[PBEsol (partly with r2SCAN force constants) + T-matrix and Boltzmann transport] α-Al₂O₃ (No. 167), aluminum-site palladium, charge state +1, free-carrier scattering neglected, directionally averaged (remark: the same calculation in r2SCAN missed its lab check on dopants that give free carriers; the defect's scattering is probably a little low): threshold defect concentration (lowering the lattice thermal conductivity at 300 K by 10%) = 3.8e+19 cm⁻³, threshold defect concentration (lowering the lattice thermal conductivity at 300 K by 50%) = 6.1e+20 cm⁻³